Simulation summary

| Formula | System | Theory | Remark | Highest occupied orbital energy of the initial slab on the absolute vacuum scale [eV] | Vacuum-referenced lowest unoccupied eigenvalue of the slab prior to the step [eV] | out-of-plane dipole change per cell at the transition state (relative to the surface before reaction, positive outwards) [e Å] |
|---|---|---|---|---|---|---|
| amorphous SiO2 bearing 2.1 trimethylsiloxy groups and 2.1 OH groups per nm² | etch step (*O)3Si(OSi(CH3)3) + HCl(g) → (*O)2SiCl(OSi(CH3)3) + *OH (HCl breaking the Si-O back bond), Si center with Si-O distances of 1.59, 1.61, 1.65 and 1.65 Å before reaction, 1.65 Å bond cleaved, 1.45 nm² simulation cell | r²SCAN+rVV10 | one patch of a glass that a learned potential made; one site of one small amorphous model | -7.00 | -1.40 | -0.18 |